Calculated properties

PBEsol ΔSCF on r2SCAN geometries gives a Ti atom (bonded to 1 H at 1.97 Å, 1 C at 2.16 Å, 1 O at 2.29 Å and 3 Al at 2.64 to 3.20 Å; bonded to the added H; in the electrode's outer plane) at interstitial H (0.9 Å outside the electrode's outer plane) in a stack of Ti<sub>3</sub>AlC(001)/a-HfO<sub>2</sub>/Ti<sub>3</sub>AlC(001) stack (remark: atoms' shifts narrowly missed their lab check; one small model of the interface; the stack's own moments are left out) a core-level Ti 2p binding-energy shift (relative to the same atom without the defect) of 0.13 eV, an initial-state part of the Ti 2p shift (relative to the same atom without the defect) of 0.10 eV and a final-state (screening) part of the Ti 2p shift (relative to the same atom without the defect) of 0.03 eV.
HSE06 hybrid DFT predicts that a C dangling bond (backed by three Si) with added SH near the interface of Al2O3 on 4H-SiC(0001) (1.1 Å into the 4H-SiC from interface 2, the C face, (000-1), of 4H-SiC against Al2O3) (remark: one site in one model; the passivant doesn't stay bonded at the defect; the defect moves or rebonds away from this site; its depth differs with its charge) has a net spin moment (charge state -2) of 0.00 μB.
HSE06 hybrid DFT predicts that the complex formed by Be substituting for Si and Ga substituting for Si in 4H-CSi in P6<sub>3</sub>mc, No. 186 (in its lowest form at each charge) (remark: the spin is unsure; not checked against measurements) has a relaxation volume (charge -1, Fermi level at the valence band top) of 3.7 Å³, a relaxation volume (charge -1, Fermi level at the conduction band bottom) of 3.4 Å³, a slope of the formation energy with tensile biaxial strain in the (001) plane (charge -1, Fermi level at the valence band top) of -6 meV/%, a slope of the formation energy with tensile strain under uniaxial stress along [100] (charge -1, Fermi level at the valence band top, minimum over orientations) of -56 meV/% and a slope of the formation energy with tensile strain under uniaxial stress along [100] (charge -1, Fermi level at the valence band top, maximum over orientations) of 86 meV/%.
harmonic transition-state theory on r2SCAN+rVV10//rev-vdW-DF2 gives the reaction SiBrI3* → SiI3* + Br* on Si-terminated C49-TiSi2(021) (axes a < c < b) (remark: the same calculation in rev-vdW-DF2 missed its lab check on barriers; a lower path, on which other bonds change too, may exist; further bonds break past the saddle) a log10 of the forward rate constant in s⁻¹ (200 °C) of 7.2, a log10 of the forward rate constant in s⁻¹ (300 °C) of 8.2, a log10 of the forward rate constant in s⁻¹ (400 °C) of 8.9 and a log10 of the reaction probability per collision from the gas (300 °C) of -4.6.
PW6B95-D3(BJ)//ωB97X-D3(BJ) gives the gas-phase protolysis SiH(N(CH3)2)3 + HCOOH → Si(N(CH3)2)3(OCHO) + H2 a reaction enthalpy at 298 K of -106.4 kJ/mol.
RPBE//r2SCAN+rVV10 predicts that the reaction O(surface) + F2(g) → 2 F(surface) + 1/2 O2(g) on TiO<sub>2</sub>-terminated tetragonal SrTiO<sub>3</sub>(001), initially bare, with 9.9 O per nm² each replaced by 2 F (1.21 nm² cell) (remark: not checked against measurements; a rebuilt layer, which a real surface needn't reach; the slab may be too thin) has a mean reaction energy (from zero up to this coverage) of -5.02 eV.
ωB97M-V/SMD//B3LYP-D4 predicts that the second intermediate in the aqueous cleavage of the Si-H bond of SiH2(GeH3)-H (a cluster model of SiGe) by OH⁻ with N(CH3)4⁺ (3 further explicit waters, etchant at 1 mol/L, its parts already together, associative path; at this point: with the bond broken and a new group on the center) has an intrinsic atomic orbital charge on the central Si of 0.90 e, an intrinsic atomic orbital charge on the leaving H of -0.51 e and a Si-O Wiberg bond order (new bond) of 0.79.
r2SCAN meta-GGA predicts that an In atom (bonded to 6 O; to 5 O without the defect; 3.75 Å from the defect) at an O vacancy (charge 0; the missing O was bonded to 4 In; nearest metals In at 2.0 Å, In at 2.1 Å, In at 2.2 Å, In at 2.6 Å and Ga at 3.5 Å) in amorphous multicomponent oxide with In, Ga and Zn cations in a mole ratio of 3:1:2 (remark: such values missed their lab check, which had only other elements; a learned potential made the glass; includes a lasting rearrangement of the glass) has a quadrupole coupling C_Q of ¹¹⁵In of -203 MHz and a field-gradient asymmetry η of 0.48.